## HAlO2, sheet
r2SCAN+D4 results
E_vac − E_CBM: 0.97 eV

## Mo2VS4Se2 (space group #8), sheet, 2 layers
PBE+D3(BJ) results
density of states within about 0.2 eV of the Fermi energy: 0.403 states/eV per atom
degree of spin polarisation around E_F: -9.77 %
highest spin moment of any atom: 0.447 μ_B

## ordered Hf0.25Ti0.25Zr0.5O2 (space group #42), hydrogen incorporated on the oxygen sublattice (H_O) (4-fold site), 1 in 16
PBEsol results
remark: doubtful: it relaxed to a cell whose proportions differ from the given one's by over 8%
net μ_spin per cell: 1 μ_B
highest spin moment of any atom: 0.502 μ_B

## PdTeSe(11-20) slab (space group #156), 9.9 Å film
PBEsol results
electron work function: 4.71 eV

## C40 VSi2
LDA results
density of states within about 0.2 eV of the Fermi energy: 0.595 states/eV per atom

## ordered Cd0.5Zn0.5S(11-20) slab (space group #156), 3.9 Å film
PBEsol results
theoretical energy gap: 2.68 eV

## strontianite (SrCO3) (space group Pnma), (001) surface, 16.8 Å film
LAK results
E_vac − E_CBM: 0.39 eV

## rock-salt SrTe, neutral vacancy on the strontium sublattice (V_Sr), 32-atom cell
r2SCAN results
mean radial displacement of the defect's first coordination shell (positive outward): 0.045 angstrom
maximum atomic displacement in the host lattice: 0.045 angstrom

## Sn2Si4C5Ge (space group Pm), neutral Si vacancy (site 4 of 4), 24-atom cell, from the pure elements
PBE results
formation energy: 5.99 eV

## ordered In0.5Al0.5N(11-20) slab (space group #156), 5.0 Å film
PBEsol results
E_vac − E_VBM: 5.19 eV

## InGaSSe (space group R3m), sheet, 1 layer
PET-OMAD-S+D3(BJ) (machine-learned potential) results
cleavage energy: 0.47 J/m2

## In2GaSbAs2 (space group P3m1), (11-20) surface, 8.8 Å film
revPBE+D3(BJ) results
theoretical smallest direct gap: 0.837 eV

## VAsO5 (space group #31)
MACE-MPA-0+D3(BJ) (machine-learned potential) results
lowest optical-branch frequency at the BZ center (negative for an imaginary mode): 60.59 cm^-1

## AlTaO4 (space group #13), zirconium incorporated on the tantalum sublattice (Zr_Ta), 1 in 4
LDA results
remark: doubtful: the moment doesn't fit the electron count, so bands are partly filled on this k-mesh
net μ_spin per cell: 0.721 μ_B
highest spin moment of any atom: 0.088 μ_B

## ordered LiCuSe0.5Te0.5 (space group #99), bromine incorporated on the tellurium sublattice (Br_Te), 1 in 4
WC results
remark: doubtful: it includes the strain energy of another functional's geometry
substitutional energy: 0.22 eV

## ordered In0.4Ga0.4Al0.2P (space group #8), neutral vacancy on the phosphorus sublattice (V_P) (next to 1 Al, 2 Ga and 1 In), 30-atom cell
PBEsol results
remark: doubtful
net μ_spin per cell: 0.332 μ_B
highest spin moment of any atom: 0.038 μ_B